{"compound": "BiTa3KCs3O12", "space_group": "#166", "method": "DFT-PBEsol", "remark": "doubtful: the cell and its end members may not have kept one structure", "mixing energy relative to K4Ta3BiO12 and Cs4Ta3BiO12 in the Im-3m structure [meV atom⁻¹]": 4.944}
{"compound": "BiTa3K2Cs2O12", "space_group": "#69", "method": "MACE-MPA-0 (machine-learned potential)", "remark": "doubtful: the cell and its end members may not have kept one structure", "mixing energy relative to K4Ta3BiO12 and Cs4Ta3BiO12 in the Im-3m structure [meV atom⁻¹]": 10.60}
{"compound": "BiTa3K3CsO12", "space_group": "#166", "method": "MACE-MPA-0 (machine-learned potential)", "remark": "doubtful: the cell and its end members may not have kept one structure", "mixing energy relative to K4Ta3BiO12 and Cs4Ta3BiO12 in the Im-3m structure [meV atom⁻¹]": 7.182}